Formula & Symmetry & Method & Heat of formation [eV/atom] \\
\hline
AuAg2Ti & P2/m, No. 10 & r²SCAN & -0.19 \\
ZnHfB2O6 & R-3, No. 148 & r2SCANh & -2.78 \\
NiLuAs & Pnma, No. 62 & r²SCAN & -1.05 \\
GaSiCN & P3m1, No. 156 & r²SCAN & -0.50 \\
Tc3Mo3RbCsSb3Se3 & P2_1/m, No. 11 & r2SCAN+rVV10 & -0.47 \\
TaAlO4 & Cmmm, No. 65 & r²SCAN & -3.16 \\
GaNHF & P-3m1, No. 164 & HSE06+D3 & -1.07 \\
CrCaSr2O6 & P2_1/c, No. 14 & r2SCAN+U & -2.61 \\
Pt2Nd3 & R-3, No. 148 & r²SCAN & -1.03 \\
Al2Te2Se & Cc, No. 9 & r2SCAN+rVV10 & -0.66 \\
VPr3O7 & P6_3, No. 173 & r²SCAN & -3.36 \\
BaGa2Te4 & I422 & r2SCAN+rVV10 & -0.93 \\